Computed values

compound & symmetry & system & method & remark & result & experimental value \\
\hline
Zr2CoAuSn2 & R3m & - & DFT-PBE & - & me* 1.20 m_e & - \\
CsZnMnF6 & Imma & - & PBE+U & - & net magnetic moment μ 0.00 Bohr magnetons per atom & - \\
As8S9 & R-3m, rhombohedral & - & MACE-MPA-0 (machine-learned potential) & doubtful: it includes the strain energy of another functional's geometry & formation energy from the elements -0.03 eV atom⁻¹ & - \\
In3Al2As3Sb2 & R3m, rhombohedral & - & PET-OMat-S (machine-learned potential) & without LO-TO splitting & highest optical phonon frequency at Γ 341 cm-1 & - \\
wurtzite CdSe & P6_3mc, hexagonal & - & DFT-r2SCAN & - & length of lattice vector a 4.343 Å; lattice parameter c 7.084 Å; density 5.493 g/cc; average nearest-neighbor distance 2.657 Å & a = 4.299, c = 7.011 Å (wurtzite), density = 5.66 g/cm³ \\
MgSnO3 & C2/m, monoclinic & - & SevenNet-l3i5 (machine-learned potential) & - & average volume per atom 12.3 Å3/atom & - \\
ZrTi2Si2Ge & Cmmm, orthorhombic & - & DFT (LDA) & - & density of states within about 0.2 eV of the Fermi energy 0.579 states/eV per atom & - \\
LiNb2O5 & Cmmm, orthorhombic & uniaxial strain ∥ [010]: +0.75% & DFT-r2SCAN & - & average volume per atom 12.2 Å3/atom & - \\
ordered HfS0.5Se1.5 & - & isolated sheet & DFT-r2SCAN & - & ionisation energy 6.03 eV & - \\
ordered Hf0.6Zr0.4S2 & C2/m, monoclinic & uniaxial strain ∥ [010]: +2% & HSE06@PBE & - & computed band gap Eg 1.68 eV & - \\
H2SiMoO6 & R-3 & - & DFT-r2SCAN & - & average volume per atom 7.5 Å3/atom & - \\
ordered Hg0.5Zn0.5S & P-6m2, hexagonal & - & DFT-PBEsol & - & formation energy from the elements -0.28 eV atom⁻¹ & - \\